First-principles data

1. h-boron nitride, complex formed by a C-on-B substitution and a C-on-B substitution (CB–CB), at the measured lattice, charge +1, spin 1/2, about C2v symmetry, nucleus: N with 1 C at 1.39 Å and 2 B at 1.46 to 1.47 Å, 1.39 Å from the atom with the most spin, mean of 2 alike: PBEsol on HSE06 geometries isotropic ¹⁴N hyperfine coupling a -1.58 MHz, axial ¹⁴N hyperfine coupling b (A∥ = a + 2b) 3.23 MHz, quadrupole coupling eQVzz/h of ¹⁴N 2.28 MHz, net spin on the atom (in its Voronoi cell) 0.058 electrons
2. clean Si0.5Ge0.5(001) with the 2×1 reconstruction, band of the antisymmetric C-H stretch of CH3 bonded to Si (2 modes per cell) at the reacting site after the step SiH3CH3(g) → SiH2CH3* + H* (at the two atoms of one dimer (bare Si and bare Si)), 2.5 nm² cell: r2SCAN+rVV10 (remark: the product may have lower forms) mean length of the stretching bonds 1.093 Å, Cartesian force constant between the bond's two atoms (along the bond) 30.2 eV/Å²
3. a-Ga-Zn-O (cation ratio Ga:Zn = 5:1), Ga atom (neighbours O at 1.79, 1.82, 1.89 and 1.90 Å; nearest metal Ga at 2.89 Å; 4.61 Å from the defect) at an O vacancy with two H 2.3 and 2.4 Å away (charge +1; as H2; the missing O was bonded to 3 Ga; the metals nearest to the vacant site are Ga at 1.7 Å, Ga at 2.6 Å, Ga at 2.8 Å, Ga at 2.9 Å and Ga at 3.4 Å): r2SCAN meta-GGA (remark: not checked against measurements; a learned potential made the glass; this method's Ga and In couplings were 30 to 70% too small in two measured radicals; the isotropic part lacks core polarization; this form is never the stable one in HSE06) isotropic ⁶⁹Ga hyperfine coupling 23.2 MHz, principal ⁶⁹Ga hyperfine value (smallest in size) 22.4 MHz, principal ⁶⁹Ga hyperfine value (middle in size) 22.7 MHz, principal ⁶⁹Ga hyperfine value (largest in size) 24.5 MHz
4. clean (101) face of TiO2 in the anatase structure, C atom (in C9H21O3Ti; bonded to H, O and 2 C; C-O 1.41 Å, C-C 1.52 Å) of the adsorbed product of the step Ti(OiPr)4 → Ti(OiPr)3* + OiPr*, coverage 0.86 per nm²: r2SCAN ΔSCF on r2SCAN+rVV10 geometries (remark: not checked against measurements; the product may have lower forms) core-level C 1s binding-energy shift (relative to C bonded to H, O and 2 C in gaseous Ti(OiPr)4) 0.78 eV, initial-state part of the C 1s shift (relative to C bonded to H, O and 2 C in gaseous Ti(OiPr)4) 1.81 eV, final-state (screening) part of the C 1s shift (relative to C bonded to H, O and 2 C in gaseous Ti(OiPr)4) -1.03 eV
5. bare Si(100) p(2×2) surface with tilted dimers, Cl atom (in Cl3Si; bonded to Si; one of 3 alike) of the adsorbed product of the step SiCl3* → SiCl2* + Cl* (earlier: Si2Cl6 dissociates at its bond to SiCl3; SiCl3 = trichlorosilyl), coverage 0.85 per nm²: HSE06 ΔSCF on r2SCAN+rVV10 geometries (remark: its lab check passed, but had no case like this; the product may have lower forms) core-level Cl 2p3/2 binding energy (from the vacuum level of the adsorbate-free surface, calibrated to one measured line) 204.66 eV
6. amorphous In-Ga-Zn oxide (In:Ga:Zn = 1:3:2), Zn atom (neighbours O at 1.94, 1.95 and 2.05 Å; H at 1.76 Å; nearest metal Zn at 2.62 Å; 1.76 Å from the defect) at an O vacancy holding two H (charge +2; as one H on metal and a hydroxyl; the missing O was bonded to 1 Ga and 3 Zn; nearest metals Zn at 1.8 Å, Zn at 1.9 Å, Ga at 2.2 Å, Zn at 2.9 Å and Ga at 3.3 Å): r2SCAN meta-GGA (remark: not checked against measurements; a learned potential made the glass; without the cell's charged background, about 0.2 eV higher per unit of positive charge; with the core hole its sign may differ) initial-state Zn 1s binding-energy shift (relative to its element's mean in the defect-free film) 0.67 eV, initial-state Zn 1s binding-energy shift (relative to the same atom without the defect) 0.65 eV
7. reaction of SiF4 with CH3CH(CH3)OH to form SiF3OCH(CH3)2 and HF in the gas phase: transition-state theory with Eckart tunneling on PBE0-D3(BJ)//ωB97X-D3(BJ) (remark: the same calculation in ωB97M-V missed its lab check on rates) log10 of the rate constant in cm³ molecule⁻¹ s⁻¹ (100 °C, high-pressure limit) -23.8, log10 of the rate constant in cm³ molecule⁻¹ s⁻¹ (200 °C, high-pressure limit) -21.9, log10 of the rate constant in cm³ molecule⁻¹ s⁻¹ (300 °C, high-pressure limit) -20.6, log10 of the rate constant in cm³ molecule⁻¹ s⁻¹ (400 °C, high-pressure limit) -19.7
8. bare (010)-oriented β-Ga2O3 surface, Cl atom (bonded to O of the surface) of reacted Cl2 (split into Cl (on O) and Cl (on Ga)), coverage 0.73 per nm²: HSE06 ΔSCF on r2SCAN+rVV10 geometries (remark: not checked against measurements; the surface is metastable, as it has a lower form; other products may be lower; less sure, as electrons probably drifted into a level that the hole pulls down) core-level Cl 2p3/2 binding-energy shift (relative to Cl bonded to Cl in gaseous Cl2) -0.39 eV
9. α-cristobalite SiO2(101) with 4.9 single silanols per nm², band of the Hf-N stretch of NH bonded to Hf and N (mixed with the motion of the slab's own bonds; one mode per cell) at the reacting site after the step O-HfCl3* + Me2NNH2 → O-HfCl2(NHNMe2)* + HCl (earlier: HfCl4 binds at O-H and loses Cl as HCl), 1.6 nm² cell: r2SCAN+rVV10 (remark: the product may have lower forms; less sure, as it couples to atoms that were held) share of the named motion in the band 49 %
10. reactant complex of the gas-phase reaction Mo(MeCp)(CO)(NO) + SiH(OSiH3)3 → MoH(Si(OSiH3)3)(MeCp)(CO)(NO), singlet; second reactant: a molecular model of a hydride; surface modeled: silica: PW6B95-D3(BJ)//ωB97X-D3(BJ) (remark: not checked against measurements) enthalpy at 298 K relative to the separated reactants -159.0 kJ/mol
11. antiferrodistortive strontium titanate, Ru-on-Ti substitution (RuTi), charge +2, spin 1, about C1 symmetry, nucleus: O with 1 Ti at 1.96 Å, 1 Ru at 1.97 Å and 2 Sr at 2.72 to 2.76 Å, 1.97 Å from the atom with the most spin: HSE06 hybrid DFT (remark: some of the distortion may be the host's own) principal ¹⁷O hyperfine value (smallest in size) -5.01 MHz, principal ¹⁷O hyperfine value (middle in size) -5.32 MHz, principal ¹⁷O hyperfine value (largest in size) 6.36 MHz, core-polarization part of the isotropic ¹⁷O hyperfine coupling 5.34 MHz
12. a-InGaZnO4 slab with a surface OH concentration of 6.9 per nm², reaction OH* + NH3 → NH2* + H2O (surface group's replacement), 1.16 nm² cell: transition-state theory on HSE06-D3(BJ)//r2SCAN+rVV10 (remark: not checked against measurements; a higher saddle may lie on the way; one patch of a glass that a learned potential made; the barrier may be largely the molecule's release from another site; the products lie above the transition state) log10 of the rate constant of crossing the barrier in s⁻¹ (from the adsorbed state, 400 °C) 6.0
13. amorphous In-Ga-Zn-O (In:Ga:Zn = 3:2:1), H atom (neighbours Ga at 1.76 Å (which has 4 O), In at 1.84 Å (5 O); nearest O at 2.30 and 2.33 Å) at an O vacancy with one H 3.4 Å away (charge 0; as H on metal; the missing O was bonded to 2 In and 2 Ga; the metals nearest to the vacant site are Ga at 1.9 Å, In at 2.0 Å, Zn at 2.2 Å, Ga at 2.9 Å and Zn at 3.7 Å): HSE06 on r2SCAN geometries (remark: not checked against measurements; a learned potential made the glass; this form is never the stable one in HSE06) isotropic ¹H hyperfine coupling 24.2 MHz, principal ¹H hyperfine value (smallest in size) 22.4 MHz, principal ¹H hyperfine value (middle in size) 23.0 MHz, principal ¹H hyperfine value (largest in size) 27.1 MHz
14. iridium monosilicide (IrSi) (space group Pnma), Au-on-Si substitution (AuSi): r2SCAN meta-GGA (remark: not checked against measurements) solution energy (against bulk Au and bulk Si) 3.44 eV
15. amorphous In-Ga-Zn oxide (In:Ga:Zn = 2:1:3), O atom (bonded to 2 In and 2 Zn; 3.62 Å from the defect) at an O vacancy (charge 0; the missing O was bonded to 2 In and 1 Zn; nearest metals In at 1.7 Å, In at 2.2 Å, Zn at 2.4 Å, In at 3.0 Å and In at 3.1 Å): r2SCAN meta-GGA (remark: such values missed their lab check; a learned potential made the glass) quadrupole coupling C_Q of ¹⁷O 2.95 MHz, field-gradient asymmetry η 0.46
16. reaction of Ti(CH3O)2Br2 with CH3OH to form Ti(CH3O)3Br and HBr in the gas phase: transition-state theory with Eckart tunneling on PW6B95-D3(BJ)//ωB97X-D3(BJ) (remark: the same calculation in ωB97M-V missed its lab check on rates) log10 of the rate constant in cm³ molecule⁻¹ s⁻¹ (100 °C, high-pressure limit) -16.4, log10 of the rate constant in cm³ molecule⁻¹ s⁻¹ (200 °C, high-pressure limit) -16.1, log10 of the rate constant in cm³ molecule⁻¹ s⁻¹ (300 °C, high-pressure limit) -15.9, log10 of the rate constant in cm³ molecule⁻¹ s⁻¹ (400 °C, high-pressure limit) -15.7
17. a-Ga-Zn-O (cation ratio Ga:Zn = 2:1), O atom (neighbours Ga at 1.89 Å (which has 4 O), Ga at 1.95 Å (5 O), Zn at 2.08 Å (4 O), Ga at 2.09 Å (4 O); 3.67 Å from the defect) at an O vacancy holding two H (charge 0; as two H on metals; the missing O was bonded to 2 Ga and 2 Zn; nearest metals Zn at 1.7 Å, Ga at 2.0 Å, Ga at 2.2 Å, Zn at 2.4 Å and Zn at 3.5 Å): HSE06 ΔSCF on r2SCAN geometries (remark: not checked against measurements; a learned potential made the glass) core-level O 1s binding-energy shift (relative to its element's mean in the defect-free film) 0.28 eV
18. hafnium silicate (HfSiO4) (space group I41/amd), Co-on-Hf substitution (CoHf), net spin 3 μB at charge -2 and 2 μB at charge -3: HSE06 hybrid DFT (remark: from an extrapolated curve; such barriers missed their lab check, and real ones can be far lower) Marcus capture barrier (electron capture at charge -2) 0.23 eV
19. adlayer of HfCp on Si-terminated HfSi(210) (axes b < c < a), 2.14 nm² cell: r2SCAN+rVV10//rev-vdW-DF2 (remark: not checked against measurements; at best metastable in rev-vdW-DF2; a forced packing, past saturation) mean formation energy per adsorbate (5.6 per nm², against Hf(s), CH4(g) and H2(g)) 5.97 eV
20. amorphous In-Ga-Zn-O (In:Ga:Zn = 10:1:1), In atom (bonded to 5 O; 3.32 Å from the defect) at interstitial H (charge -1; as H on metal; nearest metals Ga at 1.6 Å, In at 2.9 Å, In at 3.1 Å, Zn at 3.2 Å and In at 3.3 Å): r2SCAN meta-GGA (remark: such values missed their lab check, which had only other elements; a learned potential made the glass; the structure isn't a minimum in HSE06; usually not the lowest form at this charge) quadrupole coupling C_Q of ¹¹⁵In 303 MHz, field-gradient asymmetry η 0.68
21. CH3C(CH)C(CH)CH3 on the Al/Ru-terminated (110) surface of RuAl: optB88-vdW//rev-vdW-DF2 (remark: the same calculation in rev-vdW-DF2 missed its lab check) formation energy (against CH4(g) and H2(g)) 4.68 eV
22. α-Al2O3 with a hydroxylated (0001) facet carrying terminal OH at 5.1 nm⁻² and bridged OH at 5.1 nm⁻², Si atom (in C4H13N2Si; bonded to H and 2 N, and to O of the surface) of the adsorbed product of the step O-H* + SiH(NMe2)3 → O-SiH(NMe2)2* + HNMe2, coverage 0.73 per nm²: HSE06 ΔSCF on r2SCAN+rVV10 geometries (remark: not checked against measurements; the product may have lower forms) core-level Si 2p3/2 binding-energy shift (relative to Si bonded to H and 3 N in gaseous SiH(NMe2)3) 0.42 eV
23. rutile SnO2(110) hydroxylated to 4.7 terminal OH and 4.7 bridging OH per nm², C atom (in C2H6GaO; bonded to 2 H, C and Ga) of the adsorbed product of the step O-GaEt2* + H2O → O-GaEt(OH)* + C2H6 (earlier: GaEt3 binds at O-H and loses Et as C2H6), coverage 0.78 per nm²: r2SCAN+rVV10 (remark: the product may have lower forms) bond length C-H 1.09 Å, bond length C-C 1.53 Å, bond length C-Ga 1.95 Å, height above the adsorbate-free surface's top heavy atom 2.2 Å
24. a-In-Zn-O (cation ratio In:Zn = 1:3), O atom (bonded to 2 In and 2 Zn; 3.71 Å from the defect) at interstitial H (charge -1; as a hydroxyl; nearest metals Zn at 2.5 Å, Zn at 2.6 Å, Zn at 2.7 Å, Zn at 2.7 Å and In at 2.9 Å): r2SCAN meta-GGA (remark: not checked against measurements; a learned potential made the glass; it may ionize in a larger cell; metals trap two of the electrons, and in HSE06 such forms are almost never as stable as charge +1; includes a lasting rearrangement of the glass; without the cell's charged background, about 0.2 eV higher per unit of positive charge; with the core hole its sign may differ) initial-state O 1s binding-energy shift (relative to its element's mean in the defect-free film) 0.10 eV, initial-state O 1s binding-energy shift (relative to the same atom without the defect) -0.07 eV
25. MoCl4···H2O2 precursor complex on the gas-phase protolysis pathway to Mo(OOH)Cl3 + HCl, triplet: ωB97X-D3(BJ) Mo-Cl distance (bond that the reaction breaks) 2.26 Å, Mo-Cl Mayer bond order (bond that the reaction breaks) 1.00, H-O distance (bond that the reaction breaks) 0.98 Å, H-O Mayer bond order (bond that the reaction breaks) 0.94, Mo-O distance (bond that the reaction forms) 2.30 Å, Mo-O Mayer bond order (bond that the reaction forms) 0.31
26. OH on Cl/Mo(321) at an Cl precoverage of 7.2 atoms/nm², 1.11 nm² cell: optB88-vdW//rev-vdW-DF2 (remark: the same calculation in rev-vdW-DF2 missed its lab check on clean surfaces) formation energy (against H2O(g) and H2(g)) -1.43 eV, change in adsorption energy from the clean surface (positive if weaker) 0.43 eV
27. hexagonal lanthanum oxide (space group P-3m1), Co-on-La substitution (CoLa), net spin 3 μB at charge -1 and 2 μB at charge -2, in a metastable form at charge -2: r2SCAN meta-GGA (remark: it has rearranged away from the named sites; this method missed its lab check) transition level above valence band (-1/-2) 3.20 eV, transition level below conduction band (-1/-2) 1.03 eV
28. bixbyite yttrium oxide, Zr-on-Y substitution (ZrY), on the Y site with 6 O neighbours at a mean 2.28 Å, net spin 1 μB at charge 0 and 0 μB at charge -1, in a metastable form at charge -1: DD-r2SCAN mass-weighted displacement ΔQ between the charge states (0/-1) 3.10 amu^½ Å, largest displacement of an atom between the charge states (0/-1) 0.16 Å
29. initially bare (10-10) surface of GaN after replacing 3.0 N per nm² with 3 Br each, reaction N(surface) + 3 HBr(g) → 3 Br(surface) + NH3(g), 0.99 nm² cell: RPBE//r2SCAN+rVV10 (remark: not checked against measurements; a rebuilt layer, which a real surface needn't reach) mean reaction energy (from zero up to this coverage) -2.71 eV, mean reaction energy (from 2.0 per nm² up to this coverage) -1.79 eV
30. C (space group Fd-3m), Cd on C's site, charge +1, spin 3/2, about Td symmetry, nucleus: Cd with 12 C at 1.92 to 2.58 Å, part of the defect, 1.92 Å from the atom with the most spin: DD-PBE0 on HSE06 geometries (remark: the isotropic part lacks core polarization) isotropic ¹¹¹Cd hyperfine coupling a 395 MHz, axial ¹¹¹Cd hyperfine coupling b (A∥ = a + 2b) 0.00 MHz
31. Si dangling bond backed by two Si and one Ge near the interface of the HfO2/SiO2 stack on Si0.75Ge0.25(001) strained to Si, 0.4 Å into the Si0.75Ge0.25 from interface 1, the upper (001) face of Si0.75Ge0.25 against SiO2, total charge 0, reaction: Si-H + H2O → Si-OH + H2: r2SCAN+rVV10 (remark: one path at one site in one model; more than one step, with one saddle converged; the products have a lower arrangement; not checked against measurements) reverse barrier 1.46 eV
32. O-terminated TiN(111) (1 ML of O on the sites of the next N layer, with H on one third of the O atoms), Hf atom (in C12H35HfN4; bonded to 4 N, and to O of the surface) of reacted Hf(NEtMe)4 (turned into C12H35HfN4 (with H3 from the slab, on O)), coverage 0.62 per nm²: r2SCAN ΔSCF on r2SCAN+rVV10 geometries (remark: not checked against measurements; an idealized termination; other products may be lower; less sure for a transition metal in a compound) core-level Hf 4f7/2 binding-energy shift (relative to Hf bonded to 4 N in gaseous Hf(NEtMe)4, after adding the adsorbate-free surface's work function) 0.47 eV, initial-state part of the Hf 4f7/2 shift (relative to Hf bonded to 4 N in gaseous Hf(NEtMe)4, after adding the adsorbate-free surface's work function) 3.04 eV, final-state (screening) part of the Hf 4f7/2 shift (relative to Hf bonded to 4 N in gaseous Hf(NEtMe)4, after adding the adsorbate-free surface's work function) -2.57 eV